Q: What does TASK on r2SCAN geometries give for 4H-SiC (space group P6₃mc) in which Cd replaces 6.25% of the C atoms (3.0×10²¹ cm⁻³) (neutral dopant in a periodic supercell, hexagonal site with 4 Si neighbors, undoped r2SCAN lattice parameters, 3m site symmetry, without SOC) (remark: not checked against measurements; the structure may be peculiar to so small a cell; another form is close in energy, and other methods may prefer it; the conduction band edge is ill-defined)?
A: The doping-induced shift of the fourth-lowest split conduction-band-edge level is 0.523 eV and the relative spectral weight of the fourth-lowest level of the split CB edge is 9 %.

Q: What does TASK on r2SCAN geometries give for S-substituted 3C-SiC (F-43m) at a doping level of 3.0×10²¹ atoms/cm³ (6.25% of Si lattice positions) (non-SOC calculation, ordered array of charge-neutral dopants, undoped r2SCAN cell parameters, dopant point group 3m) (remark: not checked against measurements; another form is close in energy, and other methods may prefer it; the conduction band edge is ill-defined)?
A: The doping-induced shift of the fourth-lowest split conduction-band-edge level is 2.192 eV and the relative spectral weight of the fourth-lowest level of the split CB edge is 9 %.